With DFT (r2SCAN), we obtain for the Hf<sub>5</sub>Ge<sub>3</sub>/aluminum phosphide (001) interface a γ<sub>int</sub> of 0.66 J m-2.
Calculations on the NbIr<sub>3</sub>/β-Ga<sub>2</sub>O<sub>3</sub>(100) interface with DFT (r2SCAN) yield a γ<sub>int</sub> of 1.00 J m-2.
Calculations on the dinickel germanide/zinc selenide (110) interface with DFT (r2SCAN) yield a γ<sub>int</sub> of 1.23 J m-2.
With DFT (r2SCAN), we obtain for MoNi3 on 3C-SiC(001) a γ<sub>int</sub> of 1.01 J m-2.
Calculations on the tantalum hemicarbide/germanium(001) interface with DFT (r2SCAN) yield a γ<sub>int</sub> of 1.36 J m-2.
Calculations on the Er<sub>3</sub>Si<sub>5</sub>/silicon(111) interface, with W segregated at the interface with DFT (r2SCAN) yield a γ<sub>int</sub> of 0.98 J m-2.
With DFT (r2SCAN), we obtain for the nickel disilicide/O-terminated diamond(001) interface a γ<sub>int</sub> of -1.83 J m-2.
With DFT (r2SCAN), we obtain for the yttrium monoselenide/boron arsenide (001) interface a γ<sub>int</sub> of 0.06 J m-2.
With DFT (r2SCAN), we obtain for the dirhodium phosphide/InGaP<sub>2</sub>(001) interface a γ<sub>int</sub> of 0.81 J m-2.
With DFT (r2SCAN), we obtain for the indium/In<sub>2</sub>AsP(001) interface a γ<sub>int</sub> of 0.37 J m-2.
With DFT (r2SCAN), we obtain for the niobium disilicide/InAlAs<sub>2</sub>(001) interface a γ<sub>int</sub> of 1.44 J m-2.
With DFT (r2SCAN), we obtain for the strontium/zinc selenide (001) interface a γ<sub>int</sub> of -4.46 J m-2.